First-principles data

[LDA] ordered Zr₀.₂₅Ti₀.₇₅O₂ (C2/m): unit-cell parameter a = 9.191 angstrom, lattice parameter b = 6.012 angstrom, unit-cell parameter c = 4.629 angstrom, density ρ = 4.711 g/cm³, average nearest-neighbor distance ⟨dNN⟩ = 1.946 angstrom, interaxial angle β in the conventional cell = 90.50 degrees
[r²SCAN] ordered Ge₀.₂₅Si₀.₇₅O₂ (P3): unit-cell parameter a = 5.064 angstrom, unit-cell parameter c = 8.725 angstrom, density ρ = 2.441 g/cm³, average nearest-neighbor distance ⟨dNN⟩ = 1.618 angstrom
[GGA-PBE] MnVN₂ (R3̄m): unit-cell parameter a = 2.893 angstrom, unit-cell parameter c = 14.45 angstrom, density ρ = 6.368 g/cm³, average nearest-neighbor distance ⟨dNN⟩ = 2.056 angstrom
[GGA-PBE] copper indium oxide (R3m), at 1.5 gigapascals: unit-cell parameter a = 3.462 angstrom, density ρ = 6.285 g/cm³, average nearest-neighbor distance ⟨dNN⟩ = 2.065 angstrom, average nearest-neighbor distance at the 4-coordinate In site = 2.123 angstrom